Calculated properties

We ran DFT-r2SCAN on cubic ZrCuAgZn (F-43m) and found that its mean Zr Bader volume is 14.5 Å^3, its mean Cu Bader volume is 15.3 Å^3, its mean Ag Bader volume is 18.7 Å^3 and its mean Zn Bader volume is 15.2 Å^3. When monoclinic C4H10O6Zn (zinc diacetate dihydrate) (C2/c) is calculated with r²SCAN+rVV10, the mean Zn Bader volume is 9.7 Å^3, the mean H Bader volume is 4.4 Å^3, the mean C Bader volume is 8.1 Å^3 and the mean O Bader volume is 16.5 Å^3. We ran DFT-r2SCAN on Hf3Al2N (P4132) and found that its mean Hf Bader volume is 15.7 Å^3, its mean Al Bader volume is 18.9 Å^3 and its mean N Bader volume is 12.0 Å^3. When orthorhombic CaMg7Ag5 (Imm2) is calculated with DFT-r2SCAN, the mean Ca Bader volume is 16.1 Å^3, the mean Mg Bader volume is 10.3 Å^3 and the mean Ag Bader volume is 35.8 Å^3. When tetragonal TaNi7As2 (I4/mmm) is calculated with DFT-r2SCAN, the mean Ta Bader volume is 12.6 Å^3, the mean Ni Bader volume is 12.0 Å^3 and the mean As Bader volume is 15.8 Å^3. When orthorhombic Sc5Sn2Bi2 (Cmce) is calculated with DFT-r2SCAN, the mean Sc Bader volume is 13.2 Å^3, the mean Sn Bader volume is 36.0 Å^3 and the mean Bi Bader volume is 42.4 Å^3. We ran DFT-r2SCAN on cubic Hg2Nb2O7 (Fd-3m) and found that its mean Hg Bader volume is 18.5 Å^3, its mean Nb Bader volume is 8.7 Å^3 and its mean O Bader volume is 12.8 Å^3. When monoclinic RaIn2F8 (C2/m) is calculated with DFT-r2SCAN, the mean Ra Bader volume is 24.9 Å^3, the mean In Bader volume is 10.7 Å^3 and the mean F Bader volume is 12.6 Å^3. We ran r²SCAN+rVV10 on orthorhombic Ba2CrS3 (Pnma) and found that its mean Ba Bader volume is 26.7 Å^3, its mean Cr Bader volume is 13.6 Å^3 and its mean S Bader volume is 31.1 Å^3. When tetragonal Ba2IClF2 (P4mm) is calculated with r²SCAN+rVV10, the mean Ba Bader volume is 24.9 Å^3, the mean I Bader volume is 47.7 Å^3, the mean Cl Bader volume is 33.4 Å^3 and the mean F Bader volume is 14.3 Å^3. We ran r²SCAN+U+rVV10 on PbMoBr6 (C2/m) and found that its mean Pb Bader volume is 23.9 Å^3, its mean Mo Bader volume is 14.9 Å^3 and its mean Br Bader volume is 36.1 Å^3. We ran DFT-r2SCAN on Th3Ge2 (P4/mbm) and found that its mean Th Bader volume is 27.3 Å^3 and its mean Ge Bader volume is 25.6 Å^3. We ran DFT-r2SCAN on SrFeGe (P4/nmm) and found that its mean Sr Bader volume is 21.1 Å^3, its mean Fe Bader volume is 15.3 Å^3 and its mean Ge Bader volume is 31.8 Å^3. When triclinic C11H6Fe3N2O8S2 (P-1) is calculated with r²SCAN+rVV10, the mean Fe Bader volume is 9.3 Å^3, the mean C Bader volume is 9.4 Å^3, the mean O Bader volume is 19.4 Å^3, the mean N Bader volume is 14.5 Å^3, the mean H Bader volume is 5.3 Å^3 and the mean S Bader volume is 24.8 Å^3. When hexagonal CaMgNi3B (P6/mmm) is calculated with DFT-r2SCAN, the mean Ca Bader volume is 13.4 Å^3, the mean Mg Bader volume is 6.5 Å^3, the mean Ni Bader volume is 18.2 Å^3 and the mean B Bader volume is 8.1 Å^3. We ran DFT-r2SCAN on Rh4PdPt8 (C2/m) and found that its mean Rh Bader volume is 13.5 Å^3, its mean Pd Bader volume is 13.7 Å^3 and its mean Pt Bader volume is 15.7 Å^3.